{"compound": "gallium arsenide (GaAs)", "system": "Sb at the Ga position, charge +2", "method": "DFT-PBEsol", "remark": "from a small supercell, whose images affect the defect strongly", "distance from Sb to As (the 4 nearest As) [Å]": 2.62, "stretching force constant between Sb and As (the 4 nearest As) [eV/Å²]": 6.0}
{"compound": "aluminum arsenide (AlAs)", "system": "Sb at the Al position, charge +2", "method": "DFT-PBEsol", "remark": "from a small supercell, whose images affect the defect strongly", "distance from Sb to As (the 4 nearest As) [Å]": 2.62, "stretching force constant between Sb and As (the 4 nearest As) [eV/Å²]": 5.9}